Computed values

We ran r2SCAN+SOC on the (110) Hf3RuPd2 surface (space group No. 123) (9.0 Å thick film) and found that its E_vac − E_F is 4.05 eV. We ran HSE06 on a film with its surfaces parallel to the (110) planes of RhNiCuGa (approx. thickness 8 Å, Ag instead of the outermost Cu) and found that its E_vac − E_F is 4.73 eV. We ran r²SCAN on a (100) film of Pd2Au2Bi (about 14 Å thick (on the ordered crystal's own axes), with Ag for the outermost Au) and found that its E_vac − E_F is 4.43 eV. When the (001) Cu3ZnAl2 surface (space group No. 74) (12.5 Å thick film) is calculated with HSE06, the E_vac − E_F is 4.71 eV. When the (100) ScZr2Ni2 surface (space group No. 127) (14.5 Å thick film) is calculated with HSE12s, the E_vac − E_F is 3.81 eV. We ran r²SCAN on a film with its surfaces parallel to the (110) planes of YMnAu4 (approx. thickness 8 Å, Pd instead of the outermost Au) and found that its E_vac − E_F is 3.85 eV. We ran r²SCAN on a neutral Te-on-In antisite in a sheet of InSb2Te4 (28-atom cell) and found that its E_vac − E_F is 4.63 eV. We ran r²SCAN on the (010) Cr4N surface (space group No. 43) (9.2 Å thick film) and found that its E_vac − E_F is 3.74 eV. We ran GGA-PBEsol on the (100) TiNb4 surface (space group No. 12) (20.2 Å thick film) and found that its E_vac − E_F is 3.79 eV. When the (0001) surface of AuAl (space group P63/mcm) (4.8 Å film) is calculated with vdW-DF2 (remark: doubtful), the E_vac − E_F is 4.83 eV. We ran r²SCAN on the (100) SrYSe2F surface (space group No. 129) (10.1 Å thick film) and found that its E_vac − E_F is 4.44 eV. We ran r²SCAN on the (101) CaLaCo4Ge4 surface (space group No. 123) (3.7 Å thick film) and found that its E_vac − E_F is 4.65 eV.